First-principles data

Calculations on ordered Hf₀.₇₅Zr₀.₂₅N (No. 65) with PET-MAD-S 1.6 (machine-learned potential) yield a lowest optical phonon frequency at Γ (imaginary shown as negative) of 108.0 cm^-1.
With PBE, we obtain for BiF₂N₂V (No. 65) an atomic volume of 14.1 Å³ per atom.
With PET-MAD-S 1.6 (machine-learned potential), we obtain for ordered Mg₀.₅Hg₀.₅S (No. 160) a stiffness matrix element C44 of 14.89 GPa, a Poisson's ratio (Hill) of 0.369, a longitudinal sound velocity v_l (polycrystalline) of 3.968 km/s, a speed of sound (shear waves, polycrystal) of 1.806 km/s and a Θ_D (elastic) of 209.1 K.
Calculations on B1 magnesium telluride (under uniaxial strain of +2% in the [111] direction) with PBE+D3(BJ) yield a total energy per atom referenced to zero strain of 2.485 meV atom⁻¹ and a uniaxial normal stress (compression negative) of 1.589 GPa.
Calculations on NbO₄V (No. 65) with PBEsol yield a total magnetic moment per atom of 0.30 μB per atom.
Calculations on GeSiC2 (P-4m2) (-2.25% biaxial strain in the (001) plane) with GLLB-SC yield a m_h* (harmonic average over directions) of 0.440 m0.
With TPSS, we obtain for Al₂Ru (No. 139) (external pressure of 5 GPa) an atomic volume of 13.5 Å³ per atom.
Calculations on Ba3Sr2V4O15 (P-3m1) with r²SCAN yield a total magnetic moment per atom of 0.00 μB per atom.
With PBE, we obtain for CaMnO2 (R-3m) (remark: not the ground state) a calculated band gap of 0.68 eV.
With r²SCAN, we obtain for Co₂PtSi₆ (No. 71) (remark: doubtful: it includes the strain energy of another functional's geometry) a formation energy of -0.44 eV per atom.
With MACE-MPA-0 (machine-learned potential), we obtain for Zr2HfGeSi2N8 (Cm) (remark: without LO-TO splitting) a maximum zone-center phonon frequency (no LO-TO splitting) of 812 cm^-1.
Calculations on MgO₃Zn₂ (No. 44) (external pressure of 10 GPa) with MACE-MPA-0 (machine-learned potential) yield an atomic volume of 11.5 Å³ per atom.